First-principles data

Within r2SCAN+rVV10 with HSE06 band edges, Ta2O5(110) (B-type pentoxide structure) covered by Bi(0001) is found to have an electron injection barrier of 2.10 eV.
Within r2SCAN with hybrid band edges, the 4H-SiC–a-Tb0.7Hf0.3ON0.43 interface (remark: a learned potential made the glass; this method failed a lab check: barrier for electrons; 4f levels left out) is found to have a conduction band lineup (Tb0.7Hf0.3ON0.43 measured from 4H-SiC) of 0.019 eV.
orthorhombic NiSi(011) on orthorhombic Sb2Se3(101) was studied in r2SCAN+rVV10 with HSE06 band edges (remark: this method failed a lab check: a barrier's change between two metals on one substrate), where its electron injection barrier equals 0.54 eV and its hole injection barrier equals 0.80 eV.
Within r2SCAN+rVV10 with HSE06 band edges, ML GaTe/Ir(100) (remark: this method failed a lab check: a barrier's change between two contacts, against spectra) is found to have an electron injection barrier of 0.904 eV and a hole injection barrier of 1.218 eV.
the 4H-SiC–a-Si0.8Al0.2O1.63N0.18 interface was studied in r2SCAN with hybrid band edges (remark: a learned potential made the glass; this method failed a lab check: barrier for electrons), where its conduction band lineup (Si0.8Al0.2O1.63N0.18 measured from 4H-SiC) equals 2.227 eV.
Within r2SCAN, the PtSi(110) ∥ Si0.5Ge0.5(111) interface (remark: an idealized interface; this method failed its lab check) is found to have an n-type Schottky barrier height of 0.67 eV and a hole barrier height of -0.08 eV.
Within r2SCAN+rVV10 with HSE06 band edges, orthorhombic Y3Ge5(010) on tetragonal TmOI(001) (remark: this method failed a lab check: a barrier's change between two metals on one substrate; 4f levels left out) is found to have an electron injection barrier of 0.61 eV and a hole injection barrier of 3.40 eV.
Within r2SCAN+rVV10 with HSE06 band edges, P-62m Pd2Si(11-21) on F-43m ZnTe(110) (remark: this method failed a lab check: a barrier's change between two metals on one substrate) is found to have an electron injection barrier of 1.23 eV and a hole injection barrier of 0.80 eV.